Calculated properties

B3LYP-D4/C-PCM with no outer waters gives aqueous [NbO(C2O4)(OH)2(H2O)]⁻ (distorted octahedral, singlet, ligand bound by 2 carboxyl O; ligand, in any protonation state: oxalate) a d_min(Nb–O_carboxyl) of 2.137 Å, a max r(Nb–O) for bound carboxyl O of 2.145 Å, a Nb–oxo bond length of 1.732 Å, a Nb–OH bond length of 1.947 Å and a bond length R(Nb–OH₂) of 2.460 Å.